When a 2D form of FeS in P4/nmm (layer count 1) is calculated with LDA, the electronic DOS in a window of about ±0.2 eV centered on the Fermi energy is 0.538 states/eV per atom.
When CoIr3 in Pm-3m is calculated with PBE, the electronic DOS in a window of about ±0.4 eV centered on the Fermi energy is 1.353 states/eV per atom.